First-principles data

trigonal SrCd5Bi4 (No. 164), uniaxial strain ∥ [11-20]: -0.5% | DFT-r2SCAN | mean transverse strain 0.190 %
trigonal Hf3Ta2WN6 (No. 156), uniaxial strain ∥ [11-20]: +3% | DFT-r2SCAN | mean transverse strain -0.725 %
Gd6CoTe2 (P-62m), -3% uniaxial strain along [0001] | DFT-PBEsol | mean transverse strain 0.792 %
tetragonal Ti4FeRh (No. 123), uniaxial strain ∥ [110]: -1.5% | DFT-r2SCAN | mean transverse strain 0.504 %
chalcopyrite cadmium silicon diphosphide, uniaxial strain ∥ [110]: -0.8% | DFT-HSE06 | mean transverse strain 0.236 %
rhombohedral ThBi (No. 166), uniaxial strain ∥ [0001]: -2% | DFT-PBEsol | mean transverse strain 1.062 %
tetragonal SrPbMo2O8 (No. 82), uniaxial strain ∥ [001]: +0.8% | DFT-HSE06 | mean transverse strain -0.213 %
6R-TaS2 (R3m), -2.4% uniaxial strain along [1-100] | r²SCAN+D3(BJ) | mean transverse strain 0.509 %
tetragonal Ba4Hf3O10 (No. 139), uniaxial strain ∥ [001]: -2% | DFT-HSE06 | mean transverse strain 0.441 %
Sc9Al3O2 (P-3m1), -1.2% uniaxial strain along [11-20] | DFT-r2SCAN | mean transverse strain 0.287 %
hexagonal MnGa2Al6 (No. 189), uniaxial strain ∥ [0001]: +2% | DFT-r2SCAN | mean transverse strain -0.377 %
tetragonal Ti4Ir2Co4NiPtAl4 (No. 121), uniaxial strain ∥ [001]: -2% | DFT-r2SCAN | mean transverse strain 0.673 %
rhombohedral Sn3PtS7Te (No. 160), uniaxial strain ∥ [0001]: +2% | DFT-HSE06 | mean transverse strain -0.488 %
hexagonal Y3IrAl3SnGe (No. 174), uniaxial strain ∥ [11-20]: +0.75% | DFT-r2SCAN | mean transverse strain -0.169 %
1T-silicon ditelluride, uniaxial strain ∥ [1-100]: -2.4% | r²SCAN+D3(BJ) | mean transverse strain 1.030 %
rhombohedral BaCa3Rh6Cu2 (No. 160), uniaxial strain ∥ [0001]: -2.4% | DFT-r2SCAN | mean transverse strain 0.646 %